{"formula": "the gas-phase dissociative electron attachment e⁻ + Pt(PF3)2 → Pt(PF3) + PF3⁻", "xc": "B2GP-PLYP-D3(BJ)//ωB97X-D3(BJ)", "remark": "not checked against measurements", "0 K thermochemical threshold energy [eV]": 2.30}